First-principles data

| Formula | Case | Theory | Remark | Result |
|---|---|---|---|---|
| OH-terminated amorphous SiO2 (4.1 OH nm⁻²) | etch step (*O)3SiF + CF2(g) → (*O)2SiF-CF2-*O (CF2 inserting into the Si-O back bond), site Si initially bonded to F (1.58 Å), O (1.60 Å), O (1.61 Å) and O (1.63 Å), breaking the 1.60 Å bond, 1.45 nm² cell | HSE06-D3(BJ)//r2SCAN+rVV10 | r2SCAN+rVV10 missed its lab check on barriers; one patch of a glass that a learned potential made; one site of one small amorphous model; the reference surface relaxed to a lower form; the surface is metastable, as it has a lower form | barrier height ΔE‡ above the adsorbed pre-reaction complex 0.58 eV; barrier height relative to the separated reactants 0.46 eV; Ea,rev 0.90 eV; overall activation barrier ΔE‡ (largest uphill difference between any state and a subsequent one) 0.58 eV |
| otherwise clean Ge(001)-(2×1) surface | reaction SiH2CH3* → SiH(CH3)* + H* (decomposition of an adsorbed fragment; the group's H moves to a surface Ge atom that is bonded to its site, and its Si atom bonds to a surface Ge atom that is bonded to its site) at neighbouring atoms of two dimers in one row (Ge-SiH2CH3 and Ge-H), 2.56 nm² slab cell | rev-vdW-DF2//r2SCAN+rVV10 | r2SCAN+rVV10 missed its lab check on barriers; a state with two lone dangling bonds may have a lower, spin-polarized form; the reference surface relaxed to a lower form | activation energy barrier (Ea) 0.63 eV; Ea,rev 0.16 eV |